DFT results

At the LAK on r²SCAN geometries level, an In atom (bonded to 6 O at 2.06 to 2.45 Å) in amorphous indium-gallium oxide (3:1 In:Ga) (defect-free, quenched sample 2) (remark: such values missed their lab check, which had only other elements; a learned potential made the glass) shows a ¹¹⁵In quadrupolar coupling constant C_Q of -199 MHz.
At the r²SCAN-D4//ωB97X-D3(BJ) level, dissociative electron capture by gaseous CrO(OH) to form the CrO⁻ anion and neutral OH (remark: not checked against measurements; a ground state's spin is unsure) shows a reaction threshold energy from thermochemistry at 0 K of 3.31 eV.
According to RPBE//rev-vdW-DF2, loss of one H atom from adsorbed CH3C(CH2)CH3 to the surface, forming CH3C(CH2)CH2* and H*, on Al-terminated CuAl2(001) (θ phase) has an activation energy from the adsorbed reactant of 1.02 eV and a TS energy vs. gas-phase reactant of 0.90 eV.
According to ωB97X-D3(BJ), the gas-phase protolysis Rh(Me-amd)(CO)2 + HI → RhI(CO)2 + HMe-amd (HMe-amd: N,N'-dimethylacetamidine, Me-amd: N,N'-dimethylacetamidinate) has a molar reaction entropy ΔrS at T = 298 K and p = 1 bar of 41.5 J/(mol K) and a zero-point vibrational energy contribution to the heat of reaction of 13.7 kJ/mol.